First-principles data

MoW₂N₃ (No. 38), -1% biaxial strain in the (001) plane by DFT-r2SCAN -> lattice parameter a 2.849 angstrom, cell parameter along the b axis 2.833 angstrom, c-axis length 14.99 angstrom, density 13.88 g cm⁻³, average nearest-neighbor distance 2.168 angstrom, smallest first-neighbour distance of molybdenum 2.181 angstrom
HfTi₂CN₂ (No. 139) by DFT-PBEsol -> ρλ perpendicular to the c-axis 8.639 10⁻¹⁶ Ω m², ρλ product along [001] 8.057 10⁻¹⁶ Ω m², Poisson's ratio (Voigt–Reuss–Hill average) 0.212, longitudinal sound speed in the polycrystalline material 8.004 km/s, polycrystalline shear wave velocity 4.836 km/s, θD from the mean sound velocity 730.3 K
GaBP₂ (No. 115), on the lattice of InBP2 by MACE-MPA-0 (machine-learned potential) -> bulk modulus B 48 GPa
TiHfPb₂O₆ (No. 160) by SevenNet-l3i5 (machine-learned potential) (remark: without LO-TO splitting) -> highest Γ-point phonon frequency 780 cm⁻¹